## Ba$_{3}$In$_{2}$TeO$_{9}$ [P-3m1]
r2SCAN results
mean Bader charge on barium atoms: 1.59 e
mean Bader charge on indium atoms: 2.00 e
mean Bader charge on tellurium atoms: 3.40 e
mean Bader charge on oxygen atoms: -1.35 e